* Ti$_2$GaN (P6$_3$/mmc), Sn$_{Ti}$, 1 of 16 replaced: r2SCAN+SOC substitution energy E$_{sub}$ 4.67 eV
* LaCu$_2$Al$_3$ (P6/mmm), Pd$_{Cu}$, 1 of 18 replaced: HSE06 hybrid DFT average DOS within approximately ±0.4 eV of the Fermi level 0.244 states/eV per atom
* Ga$_6$N$_2$P$_3$As (P3m1), Vac$_{Ga}^{0}$ (next to 3 N and 1 P), 48-atom supercell, elemental reference states: PBEsol+D3(BJ) (remark: doubtful: it includes the strain energy of another functional's geometry) E$_f$ 4.34 eV
* MoCr$_2$ (P6$_3$/mmc): HSE06 hybrid DFT average DOS within approximately ±0.4 eV of the Fermi level 0.824 states/eV per atom
* Rb$_2$WClBr$_5$ (I4mm): DFT (PBEsol) bulk modulus B 14 GPa
* WVS₄ (tungsten vanadium sulfide) (#164), Se-for-S substitution (site 1 of 4), 1 out of 24: rVV10 lattice constant a 3.218 Å, c-axis lattice parameter 24.60 Å, average distance from the dopant site to its 3 nearest neighbors 2.522 Å, volume change per atom 0.773 %
* PbCd$_4$Te$_5$ (Imm2), (1 0 0) facet, d$_{slab}$ = 6.9 Å: HSE06 hybrid DFT γ$_{surf}$ 0.21 J/m^2
* Mg$_3$Ag$_4$Al (I4/mmm), Ca$_{Mg}$ (14-fold site), 1 of 15 replaced: DFT-LDA (remark: doubtful: it includes the strain energy of another functional's geometry) substitution energy E$_{sub}$ 0.27 eV
* Pt$_9$CuZn$_2$ (P4/mmm): DFT (PBEsol) heat of formation -0.25 eV per atom
* Cs$_2$GeAs$_2$ (Ibam): DFT-LDA calculated maximum gap around the Fermi energy 0.629 eV, calculated HOMO-LUMO energy gap ΔE$_{HL}$ 0.629 eV
* PbSn$_2$HgTe$_4$ (P2/m), In$_{Sn}$ (site 2 of 2), 12.5% In-doped: optPBE-vdW average DOS within approximately ±0.4 eV of the Fermi level 0.375 states/eV per atom
* CaAg$_2$In (Fm-3m), (1 1 0) facet, d$_{slab}$ = 7.3 Å: r2SCAN+D3(BJ)-ATM γ$_{surf}$ 0.89 J/m^2
* Ca$_3$GeN$_3$ (R-3): PET-OMAD-S (machine-learned potential) heat of formation -0.97 eV per atom
* MnIr$_2$Ni$_6$ (P-1): r2SCAN meta-GGA (remark: not the ground state) heat of formation -0.06 eV per atom
* Ag$_2$Cu$_2$TeO$_6$, (010) surface slab, ca. 9 Å thick, in the ordered crystal's own setting, outermost Cu sites occupied by Co: DFT (PBEsol) mean nearest-neighbour distance 1.981 Å, height difference Δz between the highest and lowest atoms 7.068 Å, minimum distance d$_{min}$ from a substitution site to any atom in the rest of the slab 1.892 Å
* Pd$_3$Sb$_2$ (Ibam), (0 1 0) facet, d$_{slab}$ = 21.7 Å: DFT (PBEsol) average DOS within approximately ±0.2 eV of the Fermi level 0.404 states/eV per atom
* Cd$_6$SSe$_3$Te$_2$ (Pm), Sb$_{Te}$ (site 1 of 2), 1 of 8 replaced: DFT (PBEsol) (remark: doubtful) substitution energy E$_{sub}$ 1.45 eV
* CaAuF$_4$ (I4/mcm), Vac$_{F}^{0}$, supercell of 24 atoms: r2SCAN+D3(BJ)-ATM+SOC (remark: doubtful: the average over energy may be far from the value at the Fermi level itself, and can even change the other way) average DOS within approximately ±0.4 eV of the Fermi level 0.345 states/eV per atom
* Pd2SiGe5P4 (P1): r2SCAN meta-GGA D$_{calc}$ 5.458 g cm⁻³, mean nearest-neighbour distance 2.361 Å, lattice constant a 4.980 Å, lattice parameter b 5.676 Å, c-axis lattice parameter 8.279 Å, mean bond length at the Si site for 4-fold coordination 2.429 Å
* CaYPt$_4$Sn$_2$ (P-6m2): HSEsol average DOS within approximately ±0.4 eV of the Fermi level 0.406 states/eV per atom
* SrMgPd$_4$Sn$_2$ (R-3m), (11-20) facet, d$_{slab}$ = 9.0 Å: rev-vdW-DF2 work function 4.02 eV
* 4Hb-TaS$_2$ (P6$_3$/mmc), 2D sheet, layer count 1: rVV10 average DOS within approximately ±0.2 eV of the Fermi level 0.549 states/eV per atom
* Ba$_2$CaAl$_2$P$_4$ (C2/m): PET-MAD-S 1.6+D3(BJ) (machine-learned potential) Hill-averaged shear modulus G$_H$ 35.26 GPa, VRH Young's modulus 86.21 GPa, ν$_{VRH}$ 0.223
* MnIn$_2$SnO$_6$ (R-3), F$_{i}^{0}$, 30-atom supercell, elemental reference states: DFT (PBEsol) (remark: not the ground state; doubtful: the cells may differ in a second way, such as a distortion that only some of them made, so their differences needn't come from the stated change) E$_f$ -3.11 eV